## Ta2Fe7NiRh2 (Pm), widely separated impurity pair
GGA-PBEsol results
density of states within about 0.4 eV of the Fermi level: 1.047 states/eV per atom
spin polarisation near the Fermi level: -4.90 %
net spin moment of the cell: 23.85 μB
largest spin moment on one atom: 1.811 μB
interaction energy of the pair (negative for attraction): 0.029 eV

## Sn3Sb4 (C2/m), Bi substituting for Sn (site 1 of 3), 1 in 18
r²SCAN results
substitution energy: 0.23 eV

## Rh4Co (I4/mmm)
GGA-PBEsol results
lattice constant a: 2.653 Å
lattice constant c: 18.37 Å
density: 12.09 g/cm³
mean distance to the nearest neighbour: 2.593 Å
mean distance from Co to its 12 nearest neighbours: 2.587 Å

## AgIn4 (I4/m)
HISS results
computed band gap: 0.00 eV